crystal	symmetry	theory	remark	mean distance from the Pb site to its 6 nearest neighbours [Å]
PbNiCu₂O₄	P2/m	DFT (r2SCAN)	not the ground state	2.205
PbO2	C2/m	DFT (r2SCAN)	-	2.186
PbSnSi₂O₈	P2/m	DFT (r2SCAN)	-	2.127
Pb₅Te₃SSe	Cm	hybrid DFT (HSE06)	-	3.184
PbSbTe₃	P2₁/m	r2SCAN+rVV10	-	3.179